| compound | space group | method | elastic tensor component C11 [GPa] | elastic tensor component C12 [GPa] | elastic tensor component C13 [GPa] | elastic tensor component C33 [GPa] | elastic tensor component C44 [GPa] |
|---|---|---|---|---|---|---|---|
| rhombohedral BaSrSn2Cl12 | R-3m | SevenNet-0 (machine-learned potential) | 6.97 | 4.31 | 9.74 | 51.29 | 4.70 |